{"formula": "CaHfO3–CaSnO3 heterointerface, strained to GdScO3 (001)", "xc": "a dielectric-dependent hybrid + SOC", "remark": "this method failed a lab check: barrier for electrons", "band offset CBM(CaSnO3) − CBM(CaHfO3) [eV]": -2.13}
{"formula": "ZnSe–MgSe heterointerface, strained to Zn0.6875Cd0.3125Se (001)", "xc": "HSE06 + SOC", "band offset CBM(MgSe) − CBM(ZnSe) [eV]": 0.469, "band offset VBM(ZnSe) − VBM(MgSe) [eV]": 0.929, "calculated Eg(ZnSe) [eV]": 2.14, "calculated Eg(MgSe) [eV]": 3.54}
{"formula": "MgTe0.625S0.375–MgTe heterointerface, strained to Zn0.5Cd0.5Te (001)", "xc": "HSE06 + SOC", "band offset CBM(MgTe) − CBM(MgS0.375Te0.625) [eV]": 0.380, "band offset VBM(MgS0.375Te0.625) − VBM(MgTe) [eV]": -0.131, "calculated Eg(MgS0.375Te0.625) [eV]": 2.77, "calculated Eg(MgTe) [eV]": 3.02}
{"formula": "GaAs0.125P0.625Sb0.25/GaAs on GaAs(001)", "xc": "HSE06 + SOC", "band offset CBM(GaAs) − CBM(GaAs0.125P0.625Sb0.25) [eV]": -0.303, "band offset VBM(GaAs0.125P0.625Sb0.25) − VBM(GaAs) [eV]": 0.101, "calculated Eg(GaAs0.125P0.625Sb0.25) [eV]": 1.51, "calculated Eg(GaAs) [eV]": 1.30}
{"formula": "Cd0.5625Zn0.4375Se–Zn0.625Cd0.3125Mg0.0625Se heterointerface, strained to InP (001)", "xc": "HSE06 + SOC", "band offset CBM(Zn0.625Cd0.3125Mg0.0625Se) − CBM(Zn0.4375Cd0.5625Se) [eV]": 0.228, "band offset VBM(Zn0.4375Cd0.5625Se) − VBM(Zn0.625Cd0.3125Mg0.0625Se) [eV]": 0.00378, "calculated Eg(Zn0.4375Cd0.5625Se) [eV]": 1.68, "calculated Eg(Zn0.625Cd0.3125Mg0.0625Se) [eV]": 1.92}
{"formula": "Al0.5Ga0.5As0.5625P0.4375–In0.5625Ga0.4375As0.25P0.75 heterointerface, strained to GaAs (110)", "xc": "HSE06 + SOC", "band offset CBM(In0.5625Ga0.4375As0.25P0.75) − CBM(Al0.5Ga0.5As0.5625P0.4375) [eV]": -0.253, "band offset VBM(Al0.5Ga0.5As0.5625P0.4375) − VBM(In0.5625Ga0.4375As0.25P0.75) [eV]": -0.178, "calculated Eg(Al0.5Ga0.5As0.5625P0.4375) [eV]": 1.97, "calculated Eg(In0.5625Ga0.4375As0.25P0.75) [eV]": 1.54}
{"formula": "Al0.0625Ga0.9375As0.8125Sb0.1875/Al0.75Ga0.25As0.875Sb0.125 on In0.5625Al0.4375P(001)", "xc": "HSE06 + SOC", "band offset CBM(Al0.75Ga0.25As0.875Sb0.125) − CBM(Al0.0625Ga0.9375As0.8125Sb0.1875) [eV]": 0.242, "band offset VBM(Al0.0625Ga0.9375As0.8125Sb0.1875) − VBM(Al0.75Ga0.25As0.875Sb0.125) [eV]": 0.411, "calculated Eg(Al0.0625Ga0.9375As0.8125Sb0.1875) [eV]": 1.07, "calculated Eg(Al0.75Ga0.25As0.875Sb0.125) [eV]": 1.72}
{"formula": "Ga0.3125In0.6875As–Al0.1875In0.8125P heterointerface, strained to InP (001)", "xc": "HSE06 + SOC", "band offset CBM(In0.8125Al0.1875P) − CBM(In0.6875Ga0.3125As) [eV]": 0.659, "band offset VBM(In0.6875Ga0.3125As) − VBM(In0.8125Al0.1875P) [eV]": 0.539, "calculated Eg(In0.6875Ga0.3125As) [eV]": 0.477, "calculated Eg(In0.8125Al0.1875P) [eV]": 1.68}